atomic H adsorbed on Al/Ir-terminated IrAl(110) precovered with 7.8 CH3 per nm², 1.02 nm² cell
functional: rev-vdW-DF2
d(H_ads–Ir_surf), shortest: 1.63 Å